Computed values

| crystal | symmetry | method | DOS(E<sub>F</sub>) (with SOC) [per eV per atom] |
|---|---|---|---|
| Sc<sub>2</sub>Pt<sub>2</sub>In<sub>3</sub>Ga | No. 8 | r2SCAN | 0.39 |